Calculated properties

Calculations on orthorhombic MgGeO₂I₂ (space group Pmm2) with r2SCAN+rVV10 yield a density of states within about 0.2 eV of the Fermi level of 0.344 states/eV per atom.
Calculations on cubic InSn (space group Pm3̄m) with DFT (PBE) yield a density of states within about 0.2 eV of the Fermi level of 0.526 states/eV per atom, a mean Fermi velocity of 12.93 10⁵ m/s, an elastic constant C11 of 34.29 GPa, an elastic constant C12 of 43.57 GPa and an elastic constant C44 of 11.21 GPa.
Calculations on rhombohedral NiCu₃ (space group R3̄m) with DFT (PBE) yield a density of states within about 0.2 eV of the Fermi level of 0.513 states/eV per atom and a mean Fermi velocity of 5.426 10⁵ m/s.
Calculations on face-centered cubic molybdenum with DFT (LDA) yield a density of states within about 0.2 eV of the Fermi level of 1.230 states/eV per atom and a mean Fermi velocity of 5.568 10⁵ m/s.
With DFT (r2SCAN), we obtain for cubic YHF (space group F4̄3m) (pressure: 12 GPa) a density of states within about 0.2 eV of the Fermi level of 0.350 states/eV per atom and a mean Fermi velocity of 4.933 10⁵ m/s.
With DFT (PBEsol), we obtain for MoNbN2 (space group P4/mmm) (on the lattice of ZrNbN2) a density of states within about 0.2 eV of the Fermi level of 0.694 states/eV per atom, a mean Fermi velocity of 5.090 10⁵ m/s and a largest spin moment on one atom of 0.000 μB.
With DFT (PBE), we obtain for orthorhombic RuFe (space group Cmmm) (pressure: 16 GPa) a density of states within about 0.2 eV of the Fermi level of 1.276 states/eV per atom, a mean Fermi velocity of 3.898 10⁵ m/s, a spin polarisation near the Fermi level of -4.36 % and a largest spin moment on one atom of 2.459 μB.
With DFT (r2SCAN), we obtain for Lu4PtAuAg2 (space group R-3m) a density of states within about 0.2 eV of the Fermi level of 0.519 states/eV per atom.
Experiment gives SrRuO3 (perovskite, Pnma) an ordered moment of 1.4 μB (for Ru, neutron diffraction). Calculations on SrRuO3 (space group I4/mcm) with LAK yield a density of states within about 0.2 eV of the Fermi level of 0.238 states/eV per atom, a spin polarisation near the Fermi level of -90.38 % and a largest spin moment on one atom of 1.444 μB.
Calculations on trigonal NiCo₂Sn₂ (space group P3m1) with LAK yield a density of states within about 0.2 eV of the Fermi level of 0.821 states/eV per atom.
With DFT (PBE), we obtain for cubic Pb₃HgTaP₄ (space group P4̄3m) (pressure: 8 GPa) a density of states within about 0.2 eV of the Fermi level of 0.415 states/eV per atom.
Calculations on monoclinic SnCdSeTe (space group Pm) (fixed SnGeSeTe cell) with rVV10 yield a density of states within about 0.2 eV of the Fermi level of 0.117 states/eV per atom.
With DFT (PBE), we obtain for orthorhombic In₄PbSiP₄ (space group Amm2) (remark: doubtful) a density of states within about 0.2 eV of the Fermi level of 0.299 states/eV per atom.
With DFT (r2SCAN), we obtain for rhombohedral HgSbSe₂ (space group R3̄m) (fixed HgSbS₂ cell) a density of states within about 0.2 eV of the Fermi level of 0.429 states/eV per atom and a mean Fermi velocity of 7.633 10⁵ m/s.
Calculations on rhombohedral Al₄C₂Si (space group R3m) with DFT (PBE) yield a density of states within about 0.2 eV of the Fermi level of 0.342 states/eV per atom.
Calculations on ZrTiN2 (space group P4/mmm) with DFT (PBEsol) yield a density of states within about 0.2 eV of the Fermi level of 0.400 states/eV per atom and a mean Fermi velocity of 7.581 10⁵ m/s.
Calculations on hexagonal B₂NAs (space group P6̄m2) (fixed B₂NP cell) with LDA (VWN) yield a density of states within about 0.2 eV of the Fermi level of 0.011 states/eV per atom.
With DFT (PBEsol), we obtain for rhombohedral AgZrS₂ (space group R3m) (fixed LiZrS₂ cell) a density of states within about 0.2 eV of the Fermi level of 0.369 states/eV per atom and a mean Fermi velocity of 4.961 10⁵ m/s.
With DFT (r2SCAN), we obtain for C54 TiSi2 (space group Fddd) (-1% biaxial strain in the (001) plane) a density of states within about 0.2 eV of the Fermi level of 0.345 states/eV per atom.
With DFT (r2SCAN), we obtain for HfZrC2 (space group R-3m) (+1.5% shear strain between [1-100] and [0001]) a density of states within about 0.2 eV of the Fermi level of 0.126 states/eV per atom.
With BLYP, we obtain for tetragonal MgZr₂N₃Br (space group P4/mmm) a density of states within about 0.2 eV of the Fermi level of 0.199 states/eV per atom.
With DFT (LDA), we obtain for hexagonal RuCrCN (space group P6₃mc) (pressure: 2.5 GPa) a density of states within about 0.2 eV of the Fermi level of 0.699 states/eV per atom.
With DFT (PBEsol), we obtain for NbMoCN (space group P3m1) a density of states within about 0.2 eV of the Fermi level of 0.386 states/eV per atom and a mean Fermi velocity of 3.458 10⁵ m/s.
With PBE+D3(BJ), we obtain for trigonal TiSSe (space group P3̄m1) (uniaxial strain ∥ [11̄00]: +1%) a density of states within about 0.2 eV of the Fermi level of 0.276 states/eV per atom, an energy relative to the unstrained cell of 0.598 meV/atom and a uniaxial stress, positive in tension of 1.221 GPa.
With DFT (LDA), we obtain for tetragonal FeCo₂Ni (space group P4/mmm) a density of states within about 0.2 eV of the Fermi level of 1.054 states/eV per atom, a mean Fermi velocity of 2.951 10⁵ m/s, a spin polarisation near the Fermi level of -38.00 % and a largest spin moment on one atom of 2.468 μB.
With DFT (PBEsol), we obtain for monoclinic AgPt₃Au₂ (space group C2) (under biaxial strain of +1.6% in the (001) plane) a density of states within about 0.2 eV of the Fermi level of 0.743 states/eV per atom, an energy relative to the unstrained cell of 6.491 meV/atom and a mean in-plane stress, positive in tension of 4.103 GPa.
Calculations on Pd (space group Fm-3m) with r2SCAN+SOC yield a density of states within about 0.2 eV of the Fermi level of 2.018 states/eV per atom and a mean Fermi velocity of 2.877 10⁵ m/s.
Calculations on rhombohedral Zr₃Mo₂N₅ (space group R3̄m) (pressure: 2 GPa) with DFT (PBEsol) yield a density of states within about 0.2 eV of the Fermi level of 0.486 states/eV per atom.
With DFT (LDA), we obtain for MnP-type NiSi (space group Pnma) (+0.8% biaxial strain in the (001) plane) a density of states within about 0.2 eV of the Fermi level of 0.261 states/eV per atom.
With DFT (PBE), we obtain for RuCo (space group C2/m) (+0.75% uniaxial strain along [010]) a density of states within about 0.2 eV of the Fermi level of 1.287 states/eV per atom, a mean Fermi velocity of 3.073 10⁵ m/s, a spin polarisation near the Fermi level of 7.75 %, a largest spin moment on one atom of 1.031 μB, an energy relative to the unstrained cell of 0.620 meV/atom and a uniaxial stress, positive in tension of 2.348 GPa.
With DFT (PBEsol), we obtain for hexagonal AgZn₃B (space group P6/mmm) (pressure: 6 GPa) (remark: doubtful) a density of states within about 0.2 eV of the Fermi level of 0.196 states/eV per atom.
With DFT (PBE), we obtain for monoclinic Al₂Cu (space group C2/m) (under biaxial strain of -1% in the (001) plane) a density of states within about 0.2 eV of the Fermi level of 0.298 states/eV per atom.